DFT results

At the r2SCAN+rVV10 level, the (010) Er$_{6}$CoBr$_{10}$ surface in P$\bar{1}$ (Br-terminated, with Br and Er beneath) (remark: 4f levels left out) shows a tensile surface stress τ averaged over in-plane directions of 0.0 N/m.

At the r2SCAN meta-GGA level, the (10$\bar{1}$0) Cr$_{3}$N$_{2}$ surface in R$\bar{3}$c (terminated by half a layer of Cr$_{3}$N$_{2}$, with Cr$_{3}$N$_{2}$ beneath) shows a tensile surface stress τ averaged over in-plane directions of 0.3 N/m.

At the r2SCAN+U+rVV10 level, the (010) MnInF$_{3}$ surface in P$\bar{1}$ (terminated by 2 F, with Mn beneath) shows a tensile surface stress τ averaged over in-plane directions of 1.0 N/m.

At the r2SCAN meta-GGA level, the (110) surface of TmRh3C in Pm-3m (ending in half a plane of Rh over TmRhC) shows a tensile surface stress τ averaged over in-plane directions of 2.1 N/m.

According to r2SCAN meta-GGA, the (001) facet of NdNi2Si2 in No. 139 (terminated by a half-occupied layer of Nd, with Si beneath) has a tensile surface stress τ averaged over in-plane directions of 1.3 N/m.

At the r2SCAN meta-GGA level, the (100) beta-GaAlO$_{3}$ surface (O-terminated, with AlO beneath) shows a tensile surface stress τ averaged over in-plane directions of 2.9 N/m.

According to r2SCAN+rVV10, the (110) rocksalt LaBi surface (terminated by half a layer of LaBi, with LaBi beneath) has a tensile surface stress τ averaged over in-plane directions of 0.5 N/m.

At the r2SCAN meta-GGA level, the (001) Sc$_{3}$PtSi$_{3}$ surface in Pnma (Si-terminated, with Sc beneath) shows a tensile surface stress τ averaged over in-plane directions of 0.0 N/m.